Computed values

Crystal & Symmetry & Case & Theory & Remark & Result \\
\hline
Y2IrRh & Fm-3m & Pt substituting for Ir, 1 in 8 & optPBE-vdW & doubtful: it includes the strain energy of another functional's geometry & substitutional energy -0.70 eV \\
AgCu2TiS4 & I-42m & bromine at the sulfur position, 1-in-16 replacement & r2SCAN-L & - & N(E) within ~0.4 eV of EF 0.629 states/eV per atom \\
MgCd2HgTe4 & - & (11-20) film, about 9 Å thick & HSEsol & - & ionisation energy 5.79 eV \\
phi-AgIn2 & I4/mcm & hafnium at the silver position, 1-in-8 replacement & LDA & doubtful: it includes the strain energy of another functional's geometry & substitutional energy 0.34 eV \\
ScCr2Ga4 & I4/mmm & - & PBEsol & - & N(E) within ~0.2 eV of EF 0.615 states/eV per atom; spin polarization near EF 0.65 %; isotropic shear modulus μ (Hill approximation) 83.85 GPa; modulus of elasticity (Hill average) 210.6 GPa; elastic constant C11 230.6 GPa; elastic constant C12 137.6 GPa \\
LuCoH3(100) & Cmcm & 3.5-Å-thick slab & r2SCAN & - & height difference between the highest and lowest nuclei in the film 2.522 Å; shortest interatomic distance 1.579 Å \\
BeSe & - & As substituting for Se in a sheet, 12.5% As & HSE06 & doubtful & work function Φ 5.73 eV \\
RaBe2P2(100) & I4/mmm & 5.6-Å-thick slab & HSE06 & - & mean nearest-neighbour distance 2.369 Å; height difference between the highest and lowest nuclei in the film 3.972 Å; shortest interatomic distance 2.092 Å \\
cadmium cyanamide (CdCN2) & R-3m & manganese at the cadmium position, 1-in-13 replacement & LDA & doubtful: it includes the strain energy of another functional's geometry & substitutional energy 0.41 eV \\
BaCu2Si & P63/mmc & - & MACE-MPA-0 (machine-learned potential) & - & lowest optical-branch frequency at the BZ center (negative for an imaginary mode) 39.32 cm⁻¹ \\
InSnTe & - & Ga substituting for Sn in a sheet, 1 in 8 & HSE06 & doubtful & M_tot per cell 0.000 Bohr magnetons; maximum local spin moment 0.000 Bohr magnetons \\
CdHg3Ge2Te8 & C2 & - & PBEsol & - & hole eff. mass (directional harmonic avg.) 0.125 mₑ; energy of mixing ΔE_mix (reference states: Hg2GeTe4 and Cd2GeTe4, both in space group I-42m) 0.449 meV/atom \\
SrPd2GaSn & P4/nmm & neutral palladium vacancy defect (4-fold site), 30-atom host supercell & r2SCAN & - & N(E) within ~0.4 eV of EF 0.522 states/eV per atom \\
Zr3TiSeTe7 & P3m1 & phosphorus at the tellurium position (site 6 of 7), 1-in-21 replacement & r2SCAN+rVV10 & - & N(E) within ~0.4 eV of EF 0.338 states/eV per atom \\
TiPt4Se5Te5 & P3m1 & - & HSE06+D3(BJ) & doubtful: it relaxed to a cell whose proportions differ from the given one's by over 8% & N(E) within ~0.4 eV of EF 0.276 states/eV per atom; spin polarization near EF 21.48 %; maximum local spin moment 0.282 Bohr magnetons \\
Sb5Se8(001) & F-43m & 11.7-Å-thick slab & r2SCAN & - & N(E) within ~0.2 eV of EF 0.320 states/eV per atom \\